Calculations on orthorhombic DyCu₂Al₅ (#71) with r2SCAN meta-GGA (remark: 4f moments left out) yield a magnetic moment per atom of 0.00 μ_B/atom. With r2SCAN meta-GGA, we obtain for MgNi$_2$Sn (Fm-3m, #225) a magnetic moment per atom of 0.00 μ_B/atom. Calculations on Nb$_2$Ni$_2$Si$_3$ (Cmcm, #63) with r2SCAN meta-GGA yield a magnetic moment per atom of 0.00 μ_B/atom. With r2SCAN+rVV10, we obtain for SO2F2 (P41212) a magnetic moment per atom of 0.00 μ_B/atom. With r2SCAN meta-GGA, we obtain for La4Al6O15 (C2/c) a magnetic moment per atom of 0.00 μ_B/atom. Calculations on LaBN2 (P-1) with r2SCAN+rVV10 yield a magnetic moment per atom of 0.00 μ_B/atom. With r2SCAN meta-GGA, we obtain for Sc$_4$Cu$_2$In$_5$ (P2/m, #10) a magnetic moment per atom of 0.00 μ_B/atom. Calculations on wurtzite AlN with r2SCAN meta-GGA yield a magnetic moment per atom of 0.00 μ_B/atom. With rev-vdW-DF2, we obtain for Mn2AlB2 MAB phase (Cmmm) a magnetic moment per atom of 0.00 μ_B/atom. With r2SCAN+rVV10, we obtain for Cu2CdGeTe4 (I-42m) a magnetic moment per atom of 0.00 μ_B/atom. Calculations on Ti$_8$ON$_3$ (C2/m, #12) with r2SCAN meta-GGA yield a magnetic moment per atom of 0.00 μ_B/atom. With r2SCAN meta-GGA, we obtain for orthorhombic LaInO$_3$ a magnetic moment per atom of 0.00 μ_B/atom. Calculations on Ta$_3$VC$_4$ (Pm-3m, #221) with DFT (PBEsol) yield a magnetic moment per atom of 0.00 μ_B/atom. With r2SCAN meta-GGA, we obtain for BaTiOF4 (Pbcm) a magnetic moment per atom of 0.00 μ_B/atom. Calculations on Hf$_2$Ti$_2$N$_3$ (C2/m, #12) with DFT (PBEsol) yield a magnetic moment per atom of 0.00 μ_B/atom. Calculations on Y$_6$Al$_2$N (Fm-3m, #225) with r2SCAN meta-GGA yield a magnetic moment per atom of 0.00 μ_B/atom. Calculations on CuAu I with r2SCAN meta-GGA yield a magnetic moment per atom of 0.00 μ_B/atom. With r2SCAN meta-GGA, we obtain for Ca2Pd3O8 (R-3m) a magnetic moment per atom of 0.00 μ_B/atom. Calculations on tetragonal NaNbO$_3$ (P4/mbm, #127) with r2SCAN meta-GGA yield a magnetic moment per atom of 0.00 μ_B/atom. With r2SCAN meta-GGA, we obtain for CaAl$_2$O$_4$ (P2$_1$/m, #11) a magnetic moment per atom of 0.00 μ_B/atom. Calculations on Ti$_5$VC$_3$ (C2/m, #12) with r2SCAN meta-GGA yield a magnetic moment per atom of 0.00 μ_B/atom. With r2SCAN meta-GGA, we obtain for Pr$_2$InH$_2$ (I4/mmm, #139) (remark: 4f moments left out) a magnetic moment per atom of 0.00 μ_B/atom. With r2SCAN meta-GGA, we obtain for Zn$_3$Al$_2$Te$_6$ (R3, #146) a magnetic moment per atom of 0.00 μ_B/atom. Calculations on Y$_3$CrC$_3$ (Cmcm, #63) with DFT (PBEsol) yield a magnetic moment per atom of 0.00 μ_B/atom. Calculations on TaIr (Pmma, #51) with r2SCAN meta-GGA yield a magnetic moment per atom of 0.00 μ_B/atom. Calculations on TaRh4Al5 (P4/mmm) with r2SCAN meta-GGA yield a magnetic moment per atom of 0.00 μ_B/atom. Calculations on VRh$_2$ (Pnma, #62) with r2SCAN meta-GGA yield a magnetic moment per atom of 0.00 μ_B/atom. Calculations on Ta$_2$NbTe$_6$ (C2/m, #12) with r2SCAN+rVV10 yield a magnetic moment per atom of 0.00 μ_B/atom. Calculations on Co3Ni (Pm-3m) with r2SCAN meta-GGA yield a magnetic moment per atom of 1.57 μ_B/atom. Calculations on Hf$_3$Ta$_2$Ge$_3$ (P6$_3$/mcm, #193) with r2SCAN+rVV10 yield a magnetic moment per atom of 0.00 μ_B/atom. Calculations on GdGaO$_3$ (Pnma, #62) with PBE0 yield a magnetic moment per atom of 0.00 μ_B/atom. With r2SCAN meta-GGA, we obtain for spinel ZnGa$_2$O$_4$ a magnetic moment per atom of 0.00 μ_B/atom.